Calculated properties

| Formula | Space group | System | observed | Method | Remark | Result |
|---|---|---|---|---|---|---|
| BaSrCdSb2 | Cm | - | - | r2SCAN | - | V/N 36.4 Å^3/atom |
| Ti2Te5Se | Pm | - | - | rVV10 | - | mean density of states in a window of roughly ±0.4 eV centred on EF 0.385 states/eV per atom; GH 17.77 GPa; Hill Young's modulus EH 45.96 GPa; highest Γ-point phonon frequency of the simulation cell 249.9 cm-1; ΔE_mix vs. P21/m TiSe3 and P21/m TiTe3 0.294 meV atom⁻¹; Poisson's ratio (Voigt–Reuss–Hill average) 0.293 |
| MgSiO3 | Ibam | - | MgSiO3 (enstatite (orthorhombic pyroxene), Pbca): density = 3.198 g/cm³ (single crystal, 298 K) | r2SCAN | - | crystallographic density Dx 2.390 g cm⁻³; mean NN distance 1.682 Å; length of lattice vector a 9.487 Å; unit cell dimension b 10.76 Å; cell length c 5.467 Å; average nearest-neighbor distance at the 4-coordinate Mg site 1.934 Å |
| AuAgCl6 | #148 | - | - | r2SCAN | without LO-TO splitting | ω_max(Γ) 308 cm-1 |
| K3Bi3Te2SSe3 | #8 | - | - | PBEsol | doubtful | low-frequency dielectric constant 32.8 |
| K4H2ClBr | #10 | -3% biaxial strain parallel to (001) | - | PBEsol | - | V/N 26.6 Å^3/atom |
| Rb2TeO2F4 | #87 | - | - | r2SCAN+D3(BJ) | - | calculated energy gap 4.09 eV |
| La2RhAuC | #123 | - | - | PET-MAD-S 1.6 (machine-learned potential) | - | lowest q = 0 optical phonon frequency ν_opt (minus sign if imaginary) 21.20 cm-1 |
| SnTaGe2 | #26 | - | - | AM05 | - | mean density of states in a window of roughly ±0.2 eV centred on EF 0.527 states/eV per atom |
| Pb2SnSTe2 | #156 | - | - | PBEsol | without LO-TO splitting | ω_max(Γ) 176 cm-1 |
| Ti3Pt3PbSi2 | Imm2 | on the lattice of Ti3Pt3GeSi2 | - | r2SCAN | - | mean NN distance 2.461 Å; average nearest-neighbor distance at the 10-coordinate Pb site 2.849 Å |
| NbSi3C4 | R3m | - | - | rev-vdW-DF2 | - | calculated energy gap 0.00 eV |
| Sr3Bi2 | R-3 | - | - | r2SCAN | - | V/N 40.5 Å^3/atom |
| Co3N | P6322 | - | - | HSE06 | - | magnetization M 1.51 μ_B/atom |
| PbB2SiO6 | #148 | - | - | r2SCAN | - | low-frequency dielectric constant 15.9 |
| AsNS2F6 | #12 | - | - | r2SCAN+D3(BJ) | - | calculated energy gap 2.67 eV |